crystal  space group  functional  result
MgBa4Si2N6  Fddd  r2SCAN meta-GGA  electron occupation of the 5p subshell per barium atom 5.9; centre of gravity of the occupied Ba 5p states with respect to the top of the valence band -12.30 eV; electron occupation of the 3p subshell per silicon atom 1.2; centre of gravity of the occupied Si 3p states with respect to the top of the valence band -3.61 eV; electron occupation of the 2p subshell per nitrogen atom 4.7; centre of gravity of the occupied N 2p states with respect to the top of the valence band -1.93 eV
InBiS2  R-3m  r2SCAN+rVV10  wavelength of the dip in reflectivity 720 nm; minimum reflectance of the dip 18 %
ordered GeSe0.75S0.25  Pmn21  r2SCAN meta-GGA  sulfur electric field gradient (Vzz) 2.66 ×10²¹ V/m²; S quadrupolar asymmetry parameter ηQ 0.32; magnitude of the S quadrupole coupling constant 4.46 MHz; highest-frequency S NQR line 2.27 MHz
Al6Ge5  R-3c  r2SCAN meta-GGA  valence-band hole effective mass within the ab plane 0.27 m₀; hole mass parallel to the c-axis 1.9 m₀
Pd7ScBa2P3  I-4m2  r2SCAN meta-GGA  formation energy -0.89 eV atom⁻¹
Cu4ZrHf2Si4  Immm  r2SCAN meta-GGA  color coordinate L* 76; a* value -1; CIELAB b* -3; chroma C* 3
C5H6O2S3Se  P21/c  r2SCAN+rVV10  electron effective mass along the b axis 2.6 m₀; me*[001] 2.9 m₀
YMnB4  Pbam  r2SCAN meta-GGA  electron occupation of the 4d subshell per yttrium atom 2.1; band center ε_4d − EF of occupied Y states -4.11 eV; electron occupation of the 3d subshell per manganese atom 5.6; band center ε_3d − EF of occupied Mn states -2.72 eV; electron occupation of the 2p subshell per boron atom 2.5; band center ε_2p − EF of occupied B states -4.53 eV